## cubic La2O3 in Ia-3
an optimally tuned hybrid (PBE-based) results
tuned share of exact exchange at short range: 23.5 %
spread of the Wannier function that it's tuned on: 1.49 Å²

## monoclinic As2Se3
an optimally tuned hybrid (PBE-based) results
tuned share of exact exchange at short range: 25.8 %
spread of the Wannier function that it's tuned on: 2.87 Å²